{"compound": "α-Al₂O₃", "space_group": "R3̄c", "system": "aluminum self-interstitial, charge state -1", "method": "r²SCAN", "remark": "such values missed their lab check, which had only other elements", "Al 2p XPS binding energy shift from the pristine host (initial-state approximation, one atom 0.0 Å away from the defect center) [eV]": -3.61, "Al 2p XPS binding energy shift from the pristine host (initial-state approximation, one atom 2.2 Å away from the defect center) [eV]": -2.60, "Al 2p XPS binding energy shift from the pristine host (initial-state approximation, one atom 2.3 Å away from the defect center) [eV]": -1.94, "Al 2p XPS binding energy shift from the pristine host (initial-state approximation, one atom 2.5 Å away from the defect center) [eV]": -0.83, "Al 2p XPS binding energy shift from the pristine host (initial-state approximation, one atom 2.6 Å away from the defect center) [eV]": -0.71, "Al 2p XPS binding energy shift from the pristine host (initial-state approximation, one atom 2.8 Å away from the defect center) [eV]": -0.41}